## ordered Mg0.5Zn0.5Au (P4/mmm)
DFT (r2SCAN) results
imaginary dielectric function ε2 (interband only) at 3 eV: 4.4
imaginary dielectric function ε2 (interband only) at 5 eV: 3.1

## CaIrPtGa2 (P4/nmm)
DFT (r2SCAN) results
imaginary dielectric function ε2 (interband only) at 3 eV: 8.3
imaginary dielectric function ε2 (interband only) at 5 eV: 5.7